DFT results

With r2SCAN, we obtain for an O atom (bonded to 2 In, 1 Ga and 1 Zn; to 1 In, 1 Ga and 1 Zn without the defect; 2.61 Å from the defect) at interstitial H (charge +1; as a hydroxyl; nearest metals Zn at 2.4 Å, In at 2.5 Å, Zn at 2.5 Å, Ga at 2.6 Å and Zn at 2.7 Å) in non-crystalline In–Ga–Zn oxide with [In]:[Ga]:[Zn] = 3:2:1 (remark: not checked against measurements; a learned potential made the glass; without the cell's charged background, about 0.2 eV higher per unit of positive charge; with the core hole its sign may differ) an O 1s binding energy shift without final-state effects, relative to the O average in the defect-free film of 0.07 eV and an initial-state O 1s core-level binding energy shift relative to the same atom in the defect-free structure of 0.33 eV.

With r2SCAN, we obtain for an O atom (bonded to 1 In and 3 Ga; 3.63 Å from the defect) at an O vacancy (charge 0; the missing O was bonded to 1 In and 2 Ga; nearest metals In at 1.8 Å, Ga at 1.8 Å, Ga at 2.7 Å, Ga at 3.0 Å and In at 3.6 Å) in amorphous In-Ga oxide (In:Ga = 2:1) (remark: not checked against measurements; a learned potential made the glass; the structure isn't a minimum in HSE06; it may ionize in a larger cell; with the core hole its sign may differ) an O 1s binding energy shift without final-state effects, relative to the O average in the defect-free film of 0.16 eV and an initial-state O 1s core-level binding energy shift relative to the same atom in the defect-free structure of 0.16 eV.

With r2SCAN, we obtain for an O atom (bonded to 2 Ga and 2 Zn; to 2 Ga and 1 Zn without the defect; 2.39 Å from the defect) at interstitial H (charge -1; as H on metal; nearest metals Ga at 1.5 Å, Ga at 2.4 Å, Ga at 2.6 Å, Ga at 3.0 Å and Ga at 3.1 Å) in amorphous Ga-Zn-O with Ga:Zn = 5:1 (remark: not checked against measurements; a learned potential made the glass; usually not the lowest form at this charge; without the cell's charged background, about 0.2 eV higher per unit of positive charge; with the core hole its sign may differ) an O 1s binding energy shift without final-state effects, relative to the O average in the defect-free film of -0.30 eV and an initial-state O 1s core-level binding energy shift relative to the same atom in the defect-free structure of -0.01 eV.